Relaxed structures from a DFT study of Hf on Si's site near the interface of orthorhombic Hf0.5Zr0.5O2(100) on amorphous SiO2

They can include metastable forms and reference structures, such as a clean host or a free molecule. Learned potentials proposed many of the starting structures, and made any amorphous part.

A periodic cell (Hf26O174Si36Zr25, charge +1, net moment 1 μB), relaxed in r2SCAN:
261
Lattice="11.3069 0 0 0.0483 11.343 0 0 0 25.8547" pbc="T T T"
O 4.544 7.693 0.017
O 9.664 8.008 0.016
O 6.733 1.049 0.147
O 0.42 6.875 0.078
O 11.339 10.287 0.074
O 9.295 1.905 0.295
O 2.749 5.909 0.254
O 7.054 8.741 0.32
O 4.834 4.149 0.449
O 2.462 11.081 0.369
Zr 2.428 1.873 0.918
Zr 9.052 4.145 0.968
Hf 1.01 4.992 0.958
Zr 11.309 8.567 1.221
Zr 4.573 5.902 1.263
Zr 6.855 10.704 1.275
Hf 10.487 0.6 1.417
Hf 5.884 2.793 1.375
Hf 8.187 7.397 1.406
Hf 3.598 9.598 1.387
O 8.81 10.698 1.665
O 4.255 1.58 1.81
O 10.856 3.678 1.844
O 6.518 6.241 1.837
O 1.929 8.495 1.835
O 7.681 3.337 2.442
O 1.998 3.467 2.448
O 0.953 1.079 2.476
O 5.351 10.155 2.483
O 8.839 5.637 2.582
O 9.893 7.931 2.557
O 6.521 1.042 2.732
O 3.286 5.639 2.746
O 4.203 7.981 2.671
O 11.033 10.231 2.686
O 0.672 6.208 2.821
O 7.485 8.696 2.981
O 3.029 10.733 3.04
O 9.785 1.583 3.102
O 5.294 3.967 3.057
Zr 0.257 2.857 3.616
Zr 2.457 7.36 3.645
Zr 4.682 0.593 3.695
Zr 7.02 5.119 3.668
Zr 9.271 9.705 3.731
Hf 7.973 1.835 4.025
Hf 3.418 4.091 4.048
Hf 10.29 6.316 4.016
Hf 5.685 8.606 4.02
Hf 1.224 10.913 4.012
O 3.475 1.997 4.466
O 10.335 4.259 4.499
O 5.826 6.553 4.486
O 1.24 8.803 4.475
O 8.079 11.11 4.517
O 0.493 1.3 5.046
O 7.297 3.577 5.075
O 2.728 5.84 5.144
O 9.566 8.107 5.055
O 5.058 10.362 5.062
O 1.674 3.566 5.244
O 8.475 5.844 5.218
O 6.16 1.319 5.31
O 3.937 8.098 5.264
O 10.726 10.396 5.27
O 4.674 4.271 5.73
O 0.182 6.528 5.69
O 6.966 8.83 5.699
O 2.462 11.088 5.715
O 9.164 2.026 5.761
Zr 2.302 1.815 6.314
Zr 9.105 4.101 6.313
Zr 4.565 6.362 6.315
Zr 0.077 8.637 6.283
Zr 6.854 10.916 6.315
Hf 10.362 0.646 6.633
Hf 8.125 7.429 6.612
Hf 3.648 9.699 6.635
Hf 5.856 2.903 6.684
Hf 1.357 5.145 6.676
O 6.43 6.232 7.109
O 1.928 8.562 7.122
O 4.142 1.742 7.185
O 10.947 3.981 7.167
O 8.684 10.835 7.167
O 0.826 1.133 7.611
O 9.898 7.958 7.643
O 7.628 3.445 7.731
O 3.146 5.662 7.713
O 5.413 10.243 7.679
O 11.036 10.224 7.83
O 1.991 3.401 7.949
O 8.781 5.7 7.851
O 4.279 7.992 7.864
O 6.536 1.171 7.967
O 0.746 6.278 8.341
O 7.516 8.559 8.336
O 9.766 1.757 8.425
O 5.235 3.955 8.429
O 3.065 10.827 8.378
Zr 6.941 5.233 8.938
Zr 2.509 7.443 8.901
Zr 9.217 9.744 8.903
Zr 4.755 0.653 8.985
Zr 0.177 2.895 8.974
Hf 10.21 6.434 9.2
Hf 1.217 10.833 9.157
Hf 5.701 8.717 9.309
Hf 7.936 1.94 9.366
Hf 3.419 4.051 9.373
O 1.199 8.773 9.644
O 5.684 6.619 9.681
O 10.307 4.368 9.833
O 3.529 1.978 10
O 8.277 11.284 9.964
O 0.63 1.222 10.117
O 9.608 8.167 10.243
O 2.714 5.837 10.273
O 5.146 10.475 10.277
O 7.3 3.713 10.421
O 8.409 5.992 10.414
O 10.711 10.392 10.369
O 3.889 8.22 10.542
O 6.187 1.465 10.63
O 1.599 3.552 10.646
O 7.025 8.963 10.946
O 11.309 6.555 11.033
O 9.165 2.214 11.148
O 4.662 4.316 11.055
O 2.245 10.837 11.125
Zr 2.179 1.551 11.536
Zr 9.038 4.293 11.517
Zr 4.444 6.424 11.466
Zr 0.15 8.68 11.463
Hf 10.005 0.421 11.68
Zr 6.748 10.969 11.701
Hf 1.223 5.27 11.88
Hf 8.245 7.58 11.857
Hf 5.894 3.05 12.119
O 6.383 6.418 12.154
O 1.851 8.233 12.289
Hf 3.363 9.534 12.335
O 0.274 1.483 12.609
O 10.854 3.99 12.551
O 8.479 11.114 12.601
O 3.01 5.801 12.853
O 9.901 8.206 12.898
O 3.474 0.945 12.975
O 8.768 5.827 13.008
O 11.007 10.344 12.953
O 6.085 1.272 13.148
O 5.196 10.38 13.117
O 7.432 3.829 13.227
O 4.609 7.775 13.186
O 1.884 3.265 13.293
Si 0.271 2.858 13.438
O 7.295 8.318 13.544
O 4.515 3.404 13.571
Si 6.102 7.278 13.575
Si 4.805 0.494 13.808
O 0.799 5.854 13.799
Si 10.366 9.3 14.032
Si 7.783 5.173 14.149
O 2.713 9.864 14.196
Si 2.283 6.11 14.346
Si 3.157 3.494 14.403
O 6.462 6.048 14.613
O 0.328 8.709 14.823
O 11.024 2.597 14.882
O 9.247 9.659 15.138
O 2.888 4.869 15.198
O 2.565 7.429 15.2
Si 1.896 8.909 15.197
O 4.765 0.649 15.432
O 2.865 2.327 15.487
O 8.651 4.968 15.485
O 0.399 0.227 16.075
Si 11.08 1.699 16.227
Si 4.112 1.82 16.382
O 9.47 7.36 16.388
O 5.09 3.127 16.51
Si 9.217 8.956 16.614
O 9.535 1.516 16.655
Si 9.404 5.772 16.685
O 1.818 9.477 16.728
O 10.808 5 16.942
Si 0.583 10.4 17.217
O 0.578 2.604 17.296
O 7.529 3.062 17.327
O 7.788 9.226 17.378
O 10.475 9.603 17.432
Si 6.064 3.585 17.72
O 3.676 1.431 17.9
Si 8.734 2.174 17.891
Si 11.121 3.829 18.033
O 6.123 5.173 18.053
O 8.681 5.583 18.103
O 0.94 11.116 18.623
O 9.79 3.131 18.684
O 8.104 0.981 18.76
Si 7.068 8.966 18.835
Si 7.34 5.838 18.93
O 5.564 2.81 19.048
O 5.459 9.171 19.143
O 0.776 4.422 19.157
O 7.274 7.414 19.158
Si 4.255 1.915 19.357
O 1.286 7.011 19.753
O 7.806 9.946 19.89
Si 8.464 0.044 20.018
Si 0.343 10.928 20.111
O 10.085 11.19 20.116
O 4.709 0.606 20.163
Si 1.127 5.483 20.28
O 3.307 2.741 20.4
O 7.454 5.106 20.358
O 3.159 8.691 20.569
Si 4.775 8.872 20.604
O 0.622 9.419 20.581
Si 1.635 8.208 20.794
O 2.523 5.128 20.988
O 0.962 0.62 21.141
O 5.049 4.507 21.197
O 7.98 0.822 21.326
O 5.455 7.557 21.252
Si 3.555 3.989 21.442
O 11.267 5.51 21.424
Si 6.587 4.665 21.64
Si 4.684 0.232 21.739
O 5.1 10.012 21.715
O 7.201 3.276 22.167
O 1.266 7.65 22.322
O 3.247 0.459 22.39
Si 7.232 1.693 22.422
Si 1.677 0.743 22.569
O 5.731 1.12 22.589
O 6.596 5.813 22.797
Si 0.311 6.326 22.767
Si 5.56 7.064 22.788
O 3.418 3.716 23.042
O 1.4 2.208 23.184
O 4.085 6.707 23.319
O 10.288 6.698 23.611
O 1.197 10.975 23.626
O 1.369 5.627 23.748
O 8.095 1.484 23.781
O 6.111 8.254 23.777
Si 2.523 2.919 24.139
Hf 2.573 7.023 24.502
O 3.385 1.846 24.974
O 2.137 8.938 24.998
Si 1.462 10.413 25.096
Si 10.13 6.484 25.229
Si 7.917 1.921 25.294
Si 5.697 8.681 25.263
O 1.784 3.545 25.518
O 10.624 4.869 25.597
O 7.394 3.412 25.671
O 5.105 10.129 25.728
O 0.544 1.334 25.823
O 8.577 5.933 25.799

A periodic cell (Hf26O174Si36Zr25), relaxed in r2SCAN:
261
Lattice="11.3069 0 0 0.0483 11.343 0 0 0 25.8547" pbc="T T T"
O 9.745 7.788 0.048
O 6.789 1.016 0.148
O 4.609 7.706 0.08
O 2.931 5.755 0.15
O 0.836 6.952 0.16
O 11.328 10.088 0.15
O 9.375 1.845 0.269
O 7.145 8.712 0.27
O 5.009 4.17 0.387
O 2.644 11.116 0.542
Zr 2.369 1.862 0.905
Hf 1.098 5.06 0.946
Zr 9.067 4.102 0.977
Hf 10.59 0.495 1.331
Hf 5.907 2.756 1.333
Zr 4.611 5.844 1.303
Zr 0.106 8.404 1.269
Hf 3.626 9.532 1.305
Zr 6.889 10.662 1.277
Hf 8.184 7.375 1.431
O 8.846 10.665 1.67
O 4.247 1.643 1.818
O 10.898 3.697 1.782
O 6.536 6.277 1.905
O 1.99 8.543 1.992
O 7.669 3.338 2.419
O 0.954 1.083 2.475
O 1.996 3.451 2.464
O 8.866 5.614 2.54
O 5.361 10.137 2.457
O 9.869 7.932 2.572
O 6.533 1.024 2.727
O 3.169 5.635 2.688
O 4.262 7.921 2.703
O 11.079 10.208 2.721
O 0.634 6.289 2.799
O 5.263 4.064 2.993
O 7.489 8.711 2.957
O 9.797 1.59 3.06
O 3.074 10.721 3.107
Zr 0.233 2.837 3.577
Zr 4.664 0.583 3.657
Zr 7.021 5.12 3.664
Zr 2.509 7.388 3.676
Zr 9.31 9.717 3.706
Hf 8.004 1.812 3.996
Hf 3.4 4.093 4.022
Hf 10.291 6.327 4.012
Hf 5.699 8.614 4.012
Hf 1.263 10.903 4.005
O 3.501 2.012 4.479
O 10.332 4.263 4.479
O 5.844 6.551 4.516
O 1.267 8.807 4.535
O 8.102 11.108 4.519
O 0.512 1.297 5.04
O 7.31 3.563 5.05
O 2.756 5.829 5.144
O 9.582 8.111 5.063
O 5.08 10.361 5.062
O 1.671 3.571 5.24
O 8.473 5.848 5.208
O 6.177 1.314 5.316
O 3.952 8.099 5.281
O 10.733 10.396 5.285
O 9.186 2.028 5.75
O 4.695 4.269 5.715
O 0.192 6.522 5.688
O 6.985 8.831 5.701
O 2.474 11.099 5.749
Zr 2.309 1.823 6.299
Zr 9.114 4.098 6.291
Zr 4.586 6.353 6.313
Zr 0.089 8.643 6.284
Zr 6.866 10.918 6.3
Hf 10.38 0.646 6.62
Hf 8.141 7.436 6.605
Hf 3.663 9.707 6.635
Hf 5.864 2.895 6.664
Hf 1.367 5.144 6.666
O 6.446 6.241 7.12
O 1.941 8.57 7.145
O 4.149 1.75 7.195
O 10.952 3.982 7.16
O 8.694 10.846 7.178
O 0.833 1.141 7.612
O 7.633 3.449 7.718
O 3.153 5.664 7.715
O 9.904 7.963 7.653
O 5.425 10.249 7.681
O 8.795 5.7 7.845
O 11.047 10.227 7.837
O 1.997 3.406 7.949
O 4.293 7.994 7.874
O 6.545 1.174 7.976
O 0.753 6.281 8.341
O 7.527 8.567 8.342
O 9.772 1.765 8.429
O 5.245 3.966 8.425
O 3.08 10.828 8.396
Zr 6.95 5.237 8.926
Zr 2.515 7.451 8.895
Zr 9.226 9.753 8.899
Zr 4.763 0.66 8.98
Zr 0.182 2.9 8.965
Hf 10.217 6.441 9.194
Hf 1.227 10.838 9.155
Hf 5.711 8.724 9.305
Hf 7.943 1.947 9.358
Hf 3.428 4.06 9.361
O 5.695 6.624 9.688
O 1.208 8.778 9.658
O 10.31 4.373 9.829
O 3.539 1.987 10.003
O 8.291 11.294 9.979
O 0.641 1.228 10.114
O 9.613 8.174 10.249
O 2.724 5.843 10.274
O 5.159 10.481 10.278
O 7.306 3.719 10.419
O 8.414 6 10.413
O 10.72 10.399 10.374
O 6.194 1.473 10.637
O 1.605 3.561 10.643
O 3.895 8.228 10.551
O 11.316 6.563 11.031
O 7.031 8.97 10.955
O 4.667 4.322 11.057
O 2.254 10.845 11.133
O 9.169 2.224 11.155
Zr 2.185 1.563 11.528
Zr 9.043 4.301 11.51
Zr 4.454 6.43 11.463
Zr 0.15 8.688 11.465
Hf 9.999 0.427 11.678
Zr 6.75 10.978 11.702
Hf 1.235 5.281 11.871
Hf 8.249 7.585 11.853
Hf 5.899 3.059 12.116
O 6.39 6.422 12.16
O 1.848 8.243 12.301
Hf 3.364 9.536 12.334
O 10.863 4.007 12.533
O 0.277 1.492 12.604
O 8.478 11.126 12.612
O 3.015 5.817 12.856
O 9.901 8.21 12.902
O 3.475 0.97 12.978
O 8.774 5.832 13.013
O 10.997 10.353 12.961
O 5.19 10.395 13.119
O 6.088 1.284 13.153
O 7.434 3.836 13.233
O 4.615 7.782 13.191
O 1.885 3.281 13.288
Si 0.272 2.873 13.419
O 7.3 8.323 13.548
O 4.519 3.417 13.576
Si 6.108 7.283 13.578
Si 4.803 0.511 13.806
O 0.801 5.867 13.794
Si 10.356 9.305 14.037
Si 7.788 5.18 14.152
O 2.711 9.875 14.198
Si 2.281 6.127 14.344
Si 3.156 3.508 14.4
O 6.465 6.055 14.617
O 0.319 8.72 14.832
O 11.002 2.63 14.858
O 9.23 9.647 15.145
O 2.886 4.884 15.196
O 2.554 7.446 15.21
Si 1.887 8.929 15.201
O 4.761 0.67 15.431
O 2.851 2.339 15.482
O 8.647 4.984 15.498
O 0.353 0.242 16.02
Si 11.039 1.715 16.189
Si 4.094 1.833 16.381
O 9.464 7.365 16.432
O 5.051 3.155 16.517
O 9.487 1.539 16.599
Si 9.205 8.963 16.63
Si 9.382 5.776 16.718
O 1.802 9.521 16.726
O 10.784 5.004 16.981
Si 0.56 10.448 17.195
O 0.537 2.599 17.273
O 7.489 3.079 17.311
O 7.776 9.224 17.399
O 10.462 9.637 17.429
Si 6.03 3.605 17.725
O 3.667 1.424 17.895
Si 8.687 2.168 17.852
Si 11.084 3.804 18.044
O 6.094 5.191 18.076
O 8.647 5.574 18.13
O 0.894 11.235 18.57
O 8.055 0.953 18.69
O 9.745 3.099 18.669
Si 7.045 8.967 18.856
O 5.537 2.818 19.046
Si 7.312 5.84 18.968
O 5.429 9.154 19.136
O 0.733 4.349 19.192
O 7.273 7.419 19.195
Si 4.235 1.912 19.358
O 1.233 6.955 19.681
O 7.771 9.966 19.903
Si 8.43 0.07 19.985
Si 0.308 10.943 20.053
O 10.054 11.242 20.08
O 4.722 0.617 20.166
Si 1.095 5.453 20.275
O 0.543 9.383 20.314
O 3.255 2.727 20.374
O 7.404 5.098 20.392
O 3.085 8.673 20.498
Si 4.701 8.847 20.581
Si 1.544 8.201 20.679
O 2.518 5.138 20.941
O 0.948 0.497 21.183
O 5.006 4.441 21.209
O 5.384 7.535 21.233
O 7.96 0.898 21.263
Si 3.495 3.968 21.432
O 11.262 5.487 21.438
Si 4.668 0.221 21.74
Si 6.528 4.647 21.673
O 5.017 9.987 21.694
O 7.165 3.277 22.23
O 1.075 7.756 22.199
O 3.246 0.516 22.376
Si 7.227 1.684 22.432
Si 1.663 0.667 22.616
O 5.749 1.059 22.6
Si 0.265 6.402 22.736
O 6.491 5.806 22.811
Si 5.469 7.077 22.788
O 3.293 3.725 23.021
O 1.335 2.14 23.193
O 3.99 6.835 23.335
O 10.151 6.656 23.52
O 1.338 5.812 23.745
O 1.294 10.871 23.678
O 8.126 1.424 23.759
O 6.125 8.236 23.754
Si 2.43 2.913 24.136
Hf 2.542 7.142 24.661
O 3.355 1.895 24.972
Si 9.771 6.385 25.067
Si 5.758 8.664 25.25
O 2.295 9.108 25.235
Si 7.991 1.856 25.283
Si 1.433 10.679 25.297
O 1.67 3.551 25.485
O 7.481 3.349 25.635
O 10.587 5.086 25.671
O 8.324 5.864 25.69
O 5.213 10.126 25.696
O 0.699 0.966 25.763

A periodic cell (Hf26O174Si36Zr25), relaxed in r2SCAN:
261
Lattice="11.3069 0 0 0.0483 11.343 0 0 0 25.8547" pbc="T T T"
O 9.649 7.984 0.006
O 6.699 1.038 0.139
O 0.544 1.395 0.101
O 0.369 6.812 0.123
O 11.286 10.258 0.065
O 9.247 1.897 0.326
O 2.728 5.979 0.304
O 7.046 8.725 0.333
O 2.487 11 0.361
O 4.815 4.163 0.459
Zr 2.325 1.829 0.853
Hf 0.999 4.935 0.91
Zr 9.039 4.117 0.963
Zr 11.311 8.553 1.201
Zr 4.564 5.92 1.263
Zr 6.871 10.709 1.282
Hf 10.572 0.606 1.357
Hf 5.838 2.778 1.375
Hf 8.19 7.388 1.413
Hf 3.617 9.61 1.414
O 8.808 10.665 1.675
O 4.232 1.55 1.819
O 6.511 6.233 1.841
O 1.939 8.491 1.818
O 10.828 3.749 1.887
O 7.662 3.335 2.436
O 1.973 3.472 2.436
O 9.902 7.921 2.55
O 5.371 10.145 2.497
O 0.981 1.072 2.562
O 8.828 5.635 2.595
O 6.531 1.035 2.731
O 4.213 7.964 2.667
O 11.061 10.216 2.677
O 3.319 5.627 2.769
O 0.697 6.223 2.863
O 7.494 8.665 3.003
O 9.8 1.6 3.099
O 5.289 3.926 3.08
O 3.039 10.702 3.074
Zr 0.252 2.848 3.612
Zr 2.44 7.345 3.621
Zr 4.675 0.6 3.677
Zr 7.014 5.105 3.662
Zr 9.284 9.712 3.698
Hf 7.995 1.829 4.004
Hf 3.405 4.072 4.042
Hf 10.293 6.31 4.008
Hf 5.685 8.597 4.022
Hf 1.218 10.914 4.027
O 3.461 1.983 4.485
O 10.332 4.26 4.525
O 5.824 6.541 4.496
O 1.245 8.788 4.489
O 8.085 11.104 4.516
O 9.569 8.105 5.049
O 0.481 1.303 5.088
O 7.304 3.569 5.076
O 5.058 10.359 5.066
O 2.72 5.835 5.152
O 8.466 5.842 5.225
O 6.156 1.316 5.31
O 1.668 3.56 5.253
O 3.942 8.092 5.271
O 10.724 10.394 5.267
O 4.668 4.263 5.735
O 0.164 6.52 5.713
O 6.96 8.825 5.712
O 2.452 11.082 5.741
O 9.156 2.019 5.772
Zr 2.296 1.811 6.318
Zr 9.107 4.099 6.304
Zr 4.562 6.353 6.303
Zr 0.077 8.63 6.271
Zr 6.853 10.915 6.299
Hf 10.365 0.644 6.631
Hf 8.129 7.426 6.599
Hf 3.652 9.692 6.628
Hf 5.859 2.896 6.674
Hf 1.353 5.143 6.672
O 6.427 6.232 7.116
O 1.928 8.553 7.129
O 4.142 1.741 7.196
O 10.946 3.973 7.181
O 8.681 10.83 7.171
O 0.825 1.13 7.635
O 9.894 7.959 7.646
O 7.625 3.444 7.737
O 3.144 5.658 7.719
O 5.415 10.242 7.682
O 11.039 10.219 7.829
O 8.782 5.698 7.854
O 4.28 7.99 7.872
O 6.537 1.169 7.969
O 1.99 3.397 7.957
O 7.518 8.553 8.348
O 9.765 1.754 8.437
O 5.236 3.956 8.433
O 0.747 6.274 8.352
O 3.067 10.82 8.39
Zr 6.94 5.235 8.928
Zr 2.507 7.442 8.894
Zr 9.216 9.744 8.894
Zr 4.753 0.65 8.978
Zr 0.175 2.894 8.975
Hf 10.208 6.436 9.195
Hf 1.215 10.837 9.154
Hf 5.702 8.717 9.303
Hf 7.932 1.942 9.36
Hf 3.42 4.055 9.365
O 5.683 6.619 9.69
O 1.203 8.775 9.651
O 10.307 4.37 9.839
O 3.528 1.978 10.003
O 8.275 11.285 9.969
O 0.625 1.22 10.132
O 9.609 8.168 10.248
O 2.717 5.838 10.278
O 5.151 10.474 10.279
O 7.298 3.716 10.427
O 8.407 5.995 10.415
O 10.71 10.392 10.368
O 6.186 1.468 10.633
O 3.889 8.222 10.553
O 1.598 3.554 10.651
O 11.31 6.559 11.036
O 7.023 8.963 10.956
O 4.66 4.315 11.06
O 2.251 10.841 11.132
O 9.164 2.218 11.153
Zr 2.181 1.556 11.534
Zr 9.039 4.295 11.512
Zr 4.45 6.424 11.465
Zr 0.15 8.682 11.458
Hf 10.007 0.426 11.673
Zr 6.753 10.973 11.695
Hf 1.226 5.274 11.875
Hf 8.248 7.581 11.854
Hf 5.899 3.054 12.113
O 6.388 6.414 12.161
O 1.847 8.24 12.3
Hf 3.366 9.532 12.326
O 0.274 1.487 12.618
O 10.856 3.997 12.551
O 8.484 11.117 12.602
O 3.009 5.808 12.855
O 9.903 8.209 12.901
O 3.477 0.965 12.98
O 8.774 5.83 13.01
O 11.01 10.349 12.951
O 6.09 1.278 13.149
O 5.192 10.387 13.115
O 7.436 3.829 13.233
O 4.614 7.772 13.193
O 1.886 3.274 13.296
Si 0.273 2.866 13.435
O 4.524 3.416 13.577
Si 6.107 7.275 13.579
O 7.3 8.316 13.552
Si 4.807 0.501 13.803
O 0.798 5.86 13.8
Si 10.369 9.306 14.028
Si 7.79 5.174 14.148
O 2.721 9.87 14.196
Si 2.281 6.119 14.344
Si 3.162 3.506 14.399
O 6.469 6.048 14.62
O 0.329 8.723 14.83
O 11.023 2.615 14.882
O 9.249 9.662 15.137
O 2.889 4.879 15.198
O 2.561 7.437 15.206
Si 1.9 8.921 15.196
O 4.77 0.659 15.429
O 2.871 2.341 15.488
O 8.663 4.974 15.485
O 0.403 0.236 16.056
Si 11.085 1.707 16.218
Si 4.118 1.83 16.377
O 9.481 7.365 16.398
O 5.098 3.136 16.514
Si 9.225 8.962 16.613
O 9.542 1.513 16.653
Si 9.415 5.775 16.686
O 1.822 9.493 16.729
O 10.819 5.004 16.949
Si 0.586 10.419 17.209
O 0.583 2.607 17.291
O 7.54 3.061 17.32
O 7.797 9.231 17.378
O 10.481 9.617 17.429
Si 6.077 3.582 17.723
O 3.681 1.438 17.893
Si 8.741 2.172 17.889
Si 11.129 3.828 18.036
O 6.136 5.167 18.07
O 8.692 5.58 18.103
O 0.925 11.164 18.605
O 9.796 3.128 18.682
O 8.109 0.981 18.759
Si 7.075 8.966 18.834
Si 7.357 5.837 18.94
O 5.586 2.79 19.045
O 5.465 9.163 19.132
O 0.781 4.406 19.167
O 7.291 7.415 19.153
Si 4.264 1.911 19.352
O 1.281 6.995 19.727
O 7.804 9.95 19.89
Si 8.463 0.048 20.024
Si 0.346 10.948 20.101
O 10.082 11.186 20.12
O 4.698 0.594 20.153
Si 1.13 5.476 20.286
O 3.326 2.75 20.39
O 7.484 5.115 20.37
O 3.166 8.664 20.54
O 0.645 9.429 20.513
Si 4.778 8.861 20.593
Si 1.632 8.202 20.758
O 2.533 5.13 20.984
O 0.948 0.632 21.146
O 5.065 4.534 21.149
O 5.478 7.559 21.245
O 7.973 0.828 21.327
Si 3.58 4.001 21.43
O 11.277 5.504 21.432
Si 6.592 4.673 21.638
Si 4.667 0.222 21.732
O 5.093 10.005 21.702
O 7.184 3.274 22.162
O 1.234 7.67 22.273
O 3.226 0.43 22.371
Si 7.217 1.691 22.429
Si 1.668 0.775 22.577
O 5.715 1.116 22.574
O 6.591 5.814 22.799
Si 0.315 6.347 22.766
Si 5.564 7.076 22.789
O 3.489 3.724 23.028
O 1.439 2.268 23.136
O 4.084 6.734 23.302
O 10.288 6.691 23.614
O 1.389 5.675 23.745
O 1.158 11.05 23.654
O 8.071 1.479 23.788
O 6.123 8.263 23.776
Si 2.57 2.937 24.121
Hf 2.591 7.051 24.525
O 3.371 1.809 24.938
O 1.989 8.916 24.925
Si 1.41 10.433 25.109
Si 10.116 6.447 25.232
Si 7.89 1.916 25.306
Si 5.701 8.69 25.264
O 1.887 3.626 25.47
O 10.602 4.807 25.544
O 7.357 3.406 25.663
O 5.118 10.134 25.732
O 8.57 5.908 25.811
O 4.526 7.71 25.845
